First-principles data

At the PBE0-D3(BJ)//ωB97X-D3(BJ) level, the gas-phase dissociative ionization e⁻ + SiMe2(OH)2 → SiMe2(OH) + OH⁺ + 2 e⁻ (remark: not checked against measurements) shows a 0 K thermochemical limit for the reaction of 18.45 eV.
According to HSE06+rVV10 on r2SCAN+rVV10 geometries, isolated Pt atom on a suspended pristine 1T-ZrS2 monolayer (remark: the same calculation in r2SCAN+rVV10 missed its lab check) has a binding energy at the global-minimum site with respect to the free atom, positive if bound of 4.80 eV.
At the r²SCAN level, Cl at the coincidence interface between Ru(0001) and β-Si3N4(0001) (most stable interstitial site, one solute atom per 1.58 nm², matched at 25:3 surface cells, rotated by 30°, Si3N4 strained by 2.6% and 2.6%) (remark: not checked against measurements; an idealized interface, with no sites tried inside the Si3N4) shows an E_seg vs. substitutional solute in bulk Ru (E_seg < 0: segregation favored) of -2.93 eV.
According to PBEsol, an individual Ru ad-atom on Ru(0001) whose topmost layer has one in four atoms replaced by Ti (remark: not checked against measurements; the added element's arrangement is assumed) has a ΔE_hop, easy direction of 0.732 eV.
At the RPBE ΔSCF on r2SCAN+rVV10 geometries level, a Mo atom (in Cl3Mo; bonded to 3 Cl, and to 2 Co of the surface) of the adsorbed product of the step MoCl4* → MoCl3* + Cl* (earlier: MoCl5 dissociates at its bond to Cl) on clean Co(0001) surface (coverage 1.19 per nm²) (remark: not checked against measurements; the product may have lower forms; about the mean of a spin-split line; less sure for a transition metal in a compound) shows a Mo 3d5/2 core-level shift vs. Mo bonded to 6 C in gaseous molybdenum hexacarbonyl (adsorbate-free surface work function added) of -1.55 eV.
At the r2SCAN+rVV10 level, a freestanding Hf0.5Zr0.5O2 membrane with (011) faces and 8 cation layers, derived from the polar oIII polymorph (Pca2_1) (polar axis c, Hf and Zr in alternate planes, at -3% biaxial strain, bare, faces named by its polarization as cut) (remark: not checked against measurements) shows a longitudinal in-plane stress along the cell's 5.09 Å side in an equally strained bulk crystal (tension taken as positive) of -13.63 GPa, an in-plane stress perpendicular to the 5.09 Å cell edge in the bulk crystal at the same strain (tensile positive) of -11.32 GPa and a magnitude of the in-plane shear component of the bulk stress tensor at the same strain (x along the 5.09 Å cell vector) of 0.10 GPa.
At the r2SCAN+rVV10 level, Ni6 cluster on Rh(111) (unreacted with the surface) (remark: this method missed its lab check; the slab's magnetism may be an artefact) shows an energy of the heaped or upright form less the flat-lying form of 0.95 eV.
At the PBEsol level, a 6-atom Cu cluster on bare wurtzite ZnO(10-10) (lowest form found, unreacted with the surface) (remark: the same calculation in r2SCAN+rVV10 missed its lab check) shows an energy released per atom when isolated adatoms aggregate into the cluster (positive if exothermic) of 1.07 eV, an energy cost of splitting off one atom as an isolated adatom of 1.47 eV, an E_f/atom, referenced to the bulk metal of 1.08 eV, a cohesive energy per atom of the adsorbed cluster, including its bonding to the surface, vs. free atoms (positive = bound) of 2.99 eV, an energy cost of dividing into two surface-bound clusters with 4 and 2 atoms of 1.45 eV and an energy cost of dividing into two surface-bound clusters with 3 and 3 atoms of 1.55 eV.
At the rev-vdW-DF2 level, SiHF3 adsorbed on C54-TiSi2(111) with Si termination (remark: a pose with a barely broken bond is lower; some starts fell apart, so it may be short-lived) shows a change in zero-point energy upon adsorption of 0.02 eV, an adsorbate net charge from Bader charge analysis of -0.05 e, a ΔΦ upon adsorption (1 adsorbate per 1.36 nm²) of 0.23 eV and a top harmonic vibrational frequency of the adsorbed species of 2278 cm⁻¹.
According to r2SCAN-D4//ωB97X-D3(BJ), the appearance of H⁺ from gaseous Ir(O)H2 under electron impact (co-products: Ir(O)H + 2 e⁻) (remark: not checked against measurements) has a 0 K thermochemical limit for the reaction of 16.54 eV.
At the r2SCAN+rVV10 level, TiF4 on an initially clean (100) surface of TiN (coverage 0.86 per nm², intact) shows a Q_Bader(adsorbate), net of -0.92 e and a ΔWF on adsorption of 0.66 eV.
At the PBE0-D3(BJ)//ωB97X-D3(BJ) level, the gas-phase dissociative electron attachment e⁻ + SiFClI → SiClI⁻ + F (remark: not checked against measurements) shows a 0 K thermochemical limit for the reaction of 3.06 eV.